Calculated properties

## C2N2TaZr3 in R-3m, (11-20) slab, 8.0-Å-thick slab
GGA-PBEsol results
work function: 3.15 eV

## NPtZr3 in Cmcm, (110) slab, 9.6-Å-thick slab
r²SCAN results
work function: 3.25 eV